First-principles data

CsHo2CuSe4 (Cmcm) | PBE | atomic volume: 27.4 Å³ per atom
Th2UPdPt6 (I4/mmm) | r2SCAN+rVV10 | calculated electronic band gap: 0.00 eV